| Crystal | Space group | Functional | Net magnetic moment [μB/atom] |
|---|---|---|---|
| FePt5As | P4/mmm | r2SCAN | 0.00 |